B3LYP-D4/C-PCM run on third transition state in the aqueous cleavage of the Si-N bond of Si(OH)3-NH2 (a cluster model of silicon nitride) by F⁻, 1 further explicit water, etchant at 1 mol/L, associative path; at this point: H transfer finished: Si–N distance to the leaving group = 1.996 Å, absolute value of the imaginary frequency = 431 cm⁻¹
optB88-vdW//rev-vdW-DF2 run on reaction Ru(cymene)(chd)* + O* → Ru(cyclo[C(CH(CH3)2)CHCHC(CH2)CHCH])(chd)* + OH* on Ru(0001), chd: 1,3-cyclohexadiene, cymene: p-cymene (remark: this method puts whole depositions too far uphill) finished: reaction energy with each species adsorbed separately = -1.92 eV
DFT (r2SCAN) run on wurtzite ZnO co-doped with Li (8.33% of cation sites) and Sc (8.33% of cation sites), stress-free, one quasi-random Zn40Li4Sc4O48 cell, single domain (remark: not checked against measurements) finished: elastic constant C11 = 189 GPa, elastic constant C12 = 116 GPa, elastic constant C13 = 96 GPa, elastic constant C33 = 156 GPa, elastic constant C44 = 38 GPa
PBEsol ΔSCF on r²SCAN+rVV10 geometries run on bare α-Al2O3 (0001) substrate, N atom (bonded to N and C) of intact adsorbed benzotriazole, coverage 0.73 per nm² (remark: its lab check passed, but had no case like this; less sure, as electrons probably drifted into a level that the hole pulls down) finished: N 1s core ionization energy (relative to the vacuum level of the surface with no adsorbate, calibrated using one experimental peak) = 405.02 eV
harmonic transition-state theory on rev-vdW-DF2 run on the reaction Al(CH3)I* → AlI* + CH3* on Al-terminated Al3Ta(110) (remark: this method missed its lab check on barriers; the saddle has no imaginary mode on a rigid slab; the surface itself rearranges) finished: 200 °C forward rate constant, log10(k/s⁻¹) = 3.6, 300 °C forward rate constant, log10(k/s⁻¹) = 5.1, 400 °C forward rate constant, log10(k/s⁻¹) = 6.1
LAK on r²SCAN geometries run on amorphous oxide with a metal composition of In:Ga:Zn = 1:2:1, Zn atom (bonded to 4 O; 3.99 Å from the defect) at an O vacancy (charge 0; the missing O was bonded to 3 Ga; nearest metals Ga at 1.6 Å, Ga at 1.6 Å, Ga at 2.4 Å, Ga at 3.2 Å and Zn at 3.4 Å) (remark: such values missed their lab check; a learned potential made the glass) finished: ⁶⁷Zn quadrupolar coupling constant C_Q = -17.3 MHz
r²SCAN+rVV10 run on one Bi atom on substrate-free graphene with a V6 hole (one C6 ring removed) and one F attached to each of its 6 rim atoms, at the transition state for passing through (remark: the highest hop lies on one face, not in the crossing) finished: d⊥ from the sheet mid-plane = 3.27 Å, net atomic charge of Bi from Bader analysis = 0.48 e, Hirshfeld-partitioned spin magnetization on Bi = 2.30 μ_B, net magnetic moment (spin) = 3 μ_B, nearest-neighbour Bi–F distance = 2.27 Å, energy penalty for distorting the sheet = 1.66 eV
r²SCAN+rVV10 with PBEsol's Born charges and ε∞ run on Ti-site-substituted SrTiO3 in the perovskite structure (1 Zr per 4 f.u.), (111) film at 0% biaxial strain, space group P1, pseudocubic axes a ≤ b ≤ c, single domain at 0 K and fixed strain (remark: this method missed its lab check; for one orientation of the dopants; the cell is polar, so this may be a frozen ferroelectric's response; omits the quantum motion that keeps real SrTiO3 non-polar) finished: directionally averaged static relative permittivity εr = 101, zero-frequency dielectric constant for E ⊥ film plane = 88.6, static dielectric constant along a = 121, total (electronic + ionic) dielectric constant along b = 134, static εr along c = 48.9
RPBE on rescaled PBEsol geometries run on cubic Co (Fm-3m, No. 225), unsupported nanowire of diameter 0.56 nm with its axis along [111], made, 14 atoms per repeat (remark: this method missed its lab check on elements' work functions) finished: work function = 3.85 eV
DFT-PBEsol run on Ba-doped m-HfO2 (P21/c), 6.25 cat% Ba, with 3.12% compensating O vacancies, stress-free, one quasi-random Hf30Ba2O62 cell (remark: not checked against measurements) finished: theoretical band gap Eg (counting any defect levels) = 3.6 eV
transition-state theory on HSE06-D3(BJ)//r²SCAN+rVV10 run on H-passivated Si(100)-2×1 with each dimer atom bonded to one H, GeH4 adsorbed, 1.18 nm² cell (remark: not checked against measurements) finished: 150 °C rate constant for desorption as the intact molecule, as log10(k/s⁻¹) = 11.9, 250 °C rate constant for desorption as the intact molecule, as log10(k/s⁻¹) = 12.4, 350 °C rate constant for desorption as the intact molecule, as log10(k/s⁻¹) = 12.6, 450 °C rate constant for desorption as the intact molecule, as log10(k/s⁻¹) = 12.8
transition-state theory on rev-vdW-DF2//r²SCAN+rVV10 (no better than guessing on published processes) run on clean Ru(0001) vs. amorphous SiO2 with 4.1 OH/nm², initial uptake of pentakis(dimethylamido)tantalum after the inhibitor acetylacetone (enol) (100 Pa; a full layer wherever it stays), precursor at 10 Pa (remark: this method missed its lab check on sticking probabilities; first steps on ideal surfaces, not a film's selectivity; one patch of a glass that a learned potential made; the slab has a lower form; this approach missed its lab check on selectivity; uptake on Ru(0001) is rough) finished: log10 of the uptake selectivity for Ru(0001) over SiO2 (ratio of rates) at 150 °C = -10.5, log10 of the uptake selectivity for Ru(0001) over SiO2 (ratio of rates) at 250 °C = -10.5, log10 of the uptake selectivity for Ru(0001) over SiO2 (ratio of rates) at 350 °C = -10.5
DFT (r2SCAN) run on amorphous In-Ga-Zn oxide (In:Ga:Zn = 2:1:1), O atom (bonded to 3 In; 3.58 Å from the defect) at an O vacancy holding one H (charge +1; as H on metal; the missing O was bonded to 3 In and 1 Zn; nearest metals In at 1.9 Å, In at 2.2 Å, In at 2.3 Å, Ga at 3.5 Å and Zn at 3.5 Å) (remark: such values missed their lab check; a learned potential made the glass; includes a lasting rearrangement of the glass) finished: ¹⁷O QCC (C_Q) = 3.47 MHz, quadrupolar asymmetry = 0.30
ωB97M-V/SMD//B3LYP-D4 run on combined attack of HF and H3O⁺ on an YF2(H2O)-OY(OH)2(H2O) cluster representing Y2O3 with Y–O bond rupture in aqueous medium, 3 further explicit waters, etchant at 1 mol/L, its parts already together, a path on which the metal first binds the new group (remark: this method missed its lab check; includes the metal's uptake of water; the metal may hold too few waters; forms with a further bridge, which can be much lower, were left out) finished: ΔG(separated reactants → reactant complex) at 25 °C = -175.5 kJ/mol, ΔG of TS1 for Y-F bond formation at 25 °C with respect to the separate reactants = -162.7 kJ/mol, ΔG(INT) relative to isolated reactants (bond unbroken, new metal-bound group other than H₂O, T = 25 °C) = -218.4 kJ/mol, Gibbs free energy of TS2 (Y–O bond cleavage) relative to the separated reactants at 25 °C = -176.0 kJ/mol, ΔG(separated reactants → product complex) at 25 °C = -180.5 kJ/mol
rev-vdW-DF2 run on dissociation step *Al(CH2CHCH2)I → *AlI + *CH2CHCH2 on the (110) facet of NiAl terminated by both Al and Ni (remark: the saddle has no imaginary mode on a rigid slab) finished: dTS(Al-C), breaking bond = 3.29 Å, net Bader charge on the adsorbate in the activated complex = -0.13 e, ZPE correction to the forward barrier = -0.03 eV
rev-vdW-DF2 run on CH3C/Rh(111), 1.01 nm² cell finished: average formation energy per adsorbate at a coverage of 8.9 nm⁻², relative to gas-phase CH4 and H2 = 1.21 eV, average formation energy per adsorbate at a coverage of 9.9 nm⁻², relative to gas-phase CH4 and H2 = 1.41 eV
PBEsol (partly with r²SCAN force constants) + T-matrix and Boltzmann transport run on ZnInGaO4 (R3m), Au on Zn's site, ordered model, charge +1, no free-carrier scattering, 1e20 defects/cm³, averaged over directions (remark: the same calculation in r2SCAN missed its lab check on dopants that give free carriers; the defect's scattering is probably a little low; the real, disordered material conducts heat much less well) finished: lattice thermal conductivity κL at 200 K = 25.2 W/mK, lattice thermal conductivity κL at 400 K = 12.3 W/mK, lattice thermal conductivity κL at 600 K = 8.22 W/mK
harmonic transition-state theory on rev-vdW-DF2 run on elementary step SiCl4* + * → SiCl3* + Cl* on NbSi2(10-12) with Si termination (remark: this method missed its lab check on barriers) finished: 200 °C forward rate constant, log10(k/s⁻¹) = 7.6, 300 °C forward rate constant, log10(k/s⁻¹) = 8.4, 400 °C forward rate constant, log10(k/s⁻¹) = 9.0, log10 of the reverse rate constant in s⁻¹ at 300 °C, per site at unit coverages = -1.8, log10 γ at 300 °C, γ = reaction probability per gas-surface collision = -4.1
PBEsol + transition-state theory with r²SCAN vibrations run on monoclinic Mo3Al8 (C2/m, No. 12), stoichiometric crystal, cell with β = 101° (remark: the same calculation in r2SCAN missed its lab check on diffusion in compounds; a lower path may exist) finished: activation energy for net-transport (non-tracer) diffusion of Mo along the c axis at 300 °C = 5.01 eV, log10 D_Mo (cm²/s) at 100 °C, ∥ c, net transport, not tracer = -67.8, log10 D_Mo (cm²/s) at 300 °C, ∥ c, net transport, not tracer = -44.3, log10 D_Mo (cm²/s) at 400 °C, ∥ c, net transport, not tracer = -37.7
r²SCAN+rVV10 run on wurtzite GaN co-doped with Mg (25% of cation sites) and Mo (8.33% of cation sites), stress-free, one quasi-random Ga32Mg12Mo4N48 cell finished: cell volume normalized per cation site = 23.82 Å3, c/a axial ratio = 1.603, average internal parameter u = 0.3792
ωB97M-V//ωB97X-D3(BJ) run on gaseous ZrCl2(OH)2, name: dichlorodihydroxozirconium finished: weight of Zr-centered 4d orbitals in the relaxed anion's excess-electron orbital = 65 %, weight of Zr-centered 5s orbitals in the relaxed anion's excess-electron orbital = 21 %, weight of Cl-centered 3p orbitals in the relaxed anion's excess-electron orbital = 6 %, proportion of the added electron's orbital lying outside the occupied shells of the free atoms at the optimized anion geometry = 5 %, r.m.s. radius of the attached electron's orbital in the geometry-optimised anion = 1.7 Å
harmonic transition-state theory on RPBE//rev-vdW-DF2 run on elementary step SiF2I2* + * → SiF2I* + I* on Mo3Si(110) with Si termination (remark: the barrier may be too low, as DFT didn't follow the whole path) finished: 200 °C forward rate constant, log10(k/s⁻¹) = 12.2, 300 °C forward rate constant, log10(k/s⁻¹) = 12.2, 400 °C forward rate constant, log10(k/s⁻¹) = 12.2, log10 of the reverse rate constant in s⁻¹ at 300 °C, per site at unit coverages = 5.8, log10 γ at 300 °C, γ = reaction probability per gas-surface collision = -0.8
harmonic transition-state theory on rev-vdW-DF2 run on elementary step NH3* → NH2* + H* on CH2CHCH2-covered Mo(110) with 1.8 preadsorbed CH2CHCH2 per nm², 1.12 nm² cell (remark: this method missed its lab check on clean surfaces' barriers) finished: 200 °C forward rate constant, log10(k/s⁻¹) = 6.9, 300 °C forward rate constant, log10(k/s⁻¹) = 7.9, 400 °C forward rate constant, log10(k/s⁻¹) = 8.5, log10 of the reverse rate constant in s⁻¹ at 300 °C, per site at unit coverages = -1.1
DFT-PBEsol run on wurtzite AlN co-doped with Mg (16.7% of cation sites) and Zr (16.7% of cation sites), (0001) film at +3% biaxial strain, one quasi-random Al32Mg8Zr8N48 cell, single domain (remark: not checked against measurements) finished: piezoelectric stress coefficient e33 = 3.70 C/m2, piezoelectric stress coefficient e31 = -0.67 C/m2, piezoelectric stress coefficient e15 = -0.12 C/m2, e31,f = -3.97 C/m2
r²SCAN+rVV10 run on polar orthorhombic (Pca21) HfO2 with Ba on 3.12% of the cation sites and compensating vacancies on 1.56% of the O sites, (111) film at -2% biaxial strain, one quasi-random Hf31BaO63 cell finished: Q_Bader(Ba), mean = 1.52 e, Q_Bader(Hf), mean = 2.72 e, Q_Bader(O), mean = -1.36 e
RPBE run on B substituting for Si at the coincidence interface of B20 CoSi(001) with Ta-terminated WC-type TaN(0001), one solute atom per 1.54 nm², matched at 8:21 surface cells, rotated by 0°, TaN strained by -0.5% and -1.5% (remark: not checked against measurements; an idealized interface, with no sites tried inside the TaN; the interface was relaxed in a higher electronic state) finished: E_seg,min (from a substitutional site in bulk CoSi, negative if bound) = -1.28 eV
ωB97M-V//r²SCAN+rVV10 run on a-SiO2 with an OH site density of 4.1 sites/nm², reaction O-H* + HfCpCl3 → O-Hf(C5H5)Cl2* + HCl (HfCpCl3 = trichloro(cyclopentadienyl)hafnium) at a full inhibitor layer of bis(dimethylamino)dimethylsilane (bound by SiMe2(NMe2)2 + H* → SiC4H12N* + C2H7N; 2.1 per nm²), less one molecule per cell,, 1.45 nm² cell (remark: not checked against measurements; one patch of a glass that a learned potential made; the reference layer relaxed to a lower form; the slab has a lower form) finished: saddle-point energy relative to the isolated reactants = -0.17 eV, activation barrier from the adsorbed state = 0.63 eV, ETS(inhibited) − ETS(uninhibited), each at its best site = 0.17 eV, final-state energy with products adsorbed, relative to reactants at infinite separation = -0.60 eV, overall reaction energy, separated reactants to separated products = -0.29 eV
r²SCAN with HSE06 band edges run on monoclinic Al7ScN8 (Cm, No. 8), C_Al, an ordered alloy, on the 2a site with 4 N neighbours at a mean 1.91 Å (remark: a charge may not be stable; this method missed its lab check) finished: lowest stable charge state q = -3 e
hybrid DFT (HSE06) run on anatase (TiO2), Mo_i (remark: a lower state may be missing; less sure for a partly filled d or f shell; an unsure finite-size correction; the host's gap is unsure; this method missed its lab check) finished: E(6+/5+) - E_VBM = 1.85 eV, E_CBM - E(6+/5+) = 1.84 eV
DFT (r2SCAN) run on amorphous In-Ga-Zn oxide (In:Ga:Zn = 2:2:1), O atom (bonded to 3 In at 2.01 to 2.13 Å), defect-free, quenched sample 1 (remark: such values missed their lab check; a learned potential made the glass) finished: ¹⁷O QCC (C_Q) = 4.54 MHz, quadrupolar asymmetry = 0.67
transition-state theory on rev-vdW-DF2//r²SCAN+rVV10 (no better than guessing on published processes) run on bare W(110) vs. amorphous Si3N4 (4.3 nm⁻² NH2, 4.3 nm⁻² NH), initial uptake of tetrakis(dimethylamido)hafnium after the inhibitor 1,2,4-triazole (100 Pa; a layer with a one-molecule gap in each cell wherever it stays), precursor at 10 Pa (remark: this method missed its lab check on sticking probabilities; first steps on ideal surfaces, not a film's selectivity; one patch of a glass that a learned potential made; the slab has a lower form; this approach missed its lab check on selectivity; uptake on W(110) may be too high) finished: log10 of the uptake selectivity for W(110) over Si3N4 (ratio of rates) at 150 °C = 3.3, log10 of the uptake selectivity for W(110) over Si3N4 (ratio of rates) at 250 °C = 2.9, log10 of the uptake selectivity for W(110) over Si3N4 (ratio of rates) at 350 °C = 2.5
ωB97M-V/SMD//B3LYP-D4 run on second intermediate in the aqueous cleavage of the Si-Si bond of SiF2-Si on an edge of a ten-atom cage cut from silicon and capped with H, as on a (100) face (a cluster model of silicon) by F⁻, 3 further explicit waters, etchant at 1 mol/L, associative path; at this point: with the bond broken and a new group on the center finished: intrinsic atomic orbital partial charge on the central silicon atom = 1.68 e, IAO partial charge of the leaving silicon atom = -0.38 e, new-bond Si–O Wiberg index = 0.42